CaCo<sub>3</sub>V<sub>4</sub>O<sub>12</sub> in Im-3, chlorine atom occupying an oxygen lattice site, 1 in every 24 substituted
functional: DFT (PBEsol)
density of states N(E) averaged over approximately E<sub>F</sub> ± 0.4 eV: 0.728 states/eV per atom
spin polarisation in the vicinity of the Fermi level: -9.70 %
M<sub>tot</sub> per cell: 17.08 Bohr magnetons
largest local magnetic moment (spin contribution): 2.264 Bohr magnetons

HfScGe<sub>2</sub>Sb<sub>2</sub> in Imma
functional: SCAN
density of states N(E) averaged over approximately E<sub>F</sub> ± 0.4 eV: 0.423 states/eV per atom

NpPd<sub>3</sub> in Pm-3m, neutral interstitial palladium, 32-atom host supercell
functional: DFT-LDA
density of states N(E) averaged over approximately E<sub>F</sub> ± 0.4 eV: 2.060 states/eV per atom
M<sub>tot</sub> per cell: 0.000 Bohr magnetons
largest local magnetic moment (spin contribution): 3.218 Bohr magnetons

Ba<sub>2</sub>Au<sub>5</sub>As<sub>3</sub> in C222, zinc atom occupying a gold lattice site (site 4 of 4), 1 in every 15 substituted
functional: DFT (PBEsol)
density of states N(E) averaged over approximately E<sub>F</sub> ± 0.4 eV: 0.356 states/eV per atom

Sr<sub>2</sub>Pd<sub>3</sub>ZnSi<sub>4</sub> in C222, nickel atom occupying a palladium lattice site (4-fold site), 1 in every 9 substituted
functional: AM05
density of states N(E) averaged over approximately E<sub>F</sub> ± 0.4 eV: 0.417 states/eV per atom

LaAg<sub>2</sub>Zn in R-3m, neutral silver-on-zinc antisite, 32-atom host supercell
functional: HSE06 hybrid DFT
density of states N(E) averaged over approximately E<sub>F</sub> ± 0.4 eV: 0.549 states/eV per atom

antiperovskite MgCo<sub>3</sub>C, copper atom occupying a magnesium lattice site, doped with 12.5% copper
functional: HSE06 hybrid DFT
remark: doubtful: the cell isn't fully relaxed
density of states N(E) averaged over approximately E<sub>F</sub> ± 0.4 eV: 0.348 states/eV per atom
spin polarisation in the vicinity of the Fermi level: -48.00 %
M<sub>tot</sub> per cell: 42.59 Bohr magnetons
largest local magnetic moment (spin contribution): 1.880 Bohr magnetons

Mg<sub>3</sub>Ag<sub>4</sub>Al in R-3m, zinc atom occupying an aluminum lattice site, 1 in every 4 substituted
functional: r2SCAN+rVV10
density of states N(E) averaged over approximately E<sub>F</sub> ± 0.4 eV: 0.256 states/eV per atom

Ca3Pd4Sn2 in C2/m, Si substituting for Sn, 1 in 8
functional: r2SCAN meta-GGA
remark: doubtful
density of states N(E) averaged over approximately E<sub>F</sub> ± 0.4 eV: 0.421 states/eV per atom

CoPd<sub>3</sub>Si<sub>4</sub> in Pm, bismuth atom occupying a silicon lattice site (site 4 of 4), 1 in every 16 substituted
functional: TM
density of states N(E) averaged over approximately E<sub>F</sub> ± 0.4 eV: 0.297 states/eV per atom

C14 Laves phase Na2Ba in P63/mmc, Mg substituting for Na (site 1 of 2), 1 in 24
functional: DFT (PBEsol)
density of states N(E) averaged over approximately E<sub>F</sub> ± 0.4 eV: 0.816 states/eV per atom

V12Pt3As in Pmmm, neutral Pt-on-V antisite (site 2 of 5), 32-atom cell
functional: r2SCAN meta-GGA
density of states N(E) averaged over approximately E<sub>F</sub> ± 0.4 eV: 0.973 states/eV per atom

Hf<sub>2</sub>Pd<sub>9</sub>Sn in P4/mmm, neutral palladium-on-hafnium antisite, 24-atom host supercell
functional: DFT (PBEsol)
density of states N(E) averaged over approximately E<sub>F</sub> ± 0.4 eV: 0.586 states/eV per atom

HfRu<sub>2</sub>FeC in P4/mmm
functional: rSCAN
remark: doubtful: a missing or small moment may come from starting with too little spin, or none
density of states N(E) averaged over approximately E<sub>F</sub> ± 0.4 eV: 0.436 states/eV per atom

C15 PuRh<sub>2</sub>
functional: r2SCAN meta-GGA
density of states N(E) averaged over approximately E<sub>F</sub> ± 0.4 eV: 2.054 states/eV per atom
spin polarisation in the vicinity of the Fermi level: 81.42 %
largest local magnetic moment (spin contribution): 5.260 Bohr magnetons

AlGa<sub>5</sub>P<sub>2</sub>As<sub>4</sub> in C2/m
functional: r2SCAN meta-GGA
density of states N(E) averaged over approximately E<sub>F</sub> ± 0.4 eV: 0.444 states/eV per atom
G<sub>VRH</sub>: 29.59 GPa
Young's modulus E in the Hill approximation: 79.60 GPa
Poisson's ratio (Voigt–Reuss–Hill average): 0.345
longitudinal sound velocity v<sub>l</sub> (polycrystalline): 4.716 km/s
isotropic aggregate V<sub>S</sub>: 2.294 km/s